Formula; Case; Theory; Remark; Ge 3d5/2 core ionization energy (relative to the vacuum level of the surface with no adsorbate, calibrated using one experimental peak) [eV]; ΔBE(Ge 3d5/2) vs. the substrate peak [eV]
bare Ge(100), with buckled dimers (p(2×2)); "surface Ge atom (bonded to 3 Ge, and to Ge of the adsorbate; 0.4 Å below the adsorbate-free surface's top heavy atom) beside reacted GeCl4 (split into Cl2Ge (on Ge) and 2 × Cl (on Ge)), coverage 0.78 per nm²"; PBEsol ΔSCF on r2SCAN+rVV10 geometries; "its lab check passed, but had no case like this; a 3p hole stands in for the 3d one; other products may be lower"; 33.76; -0.06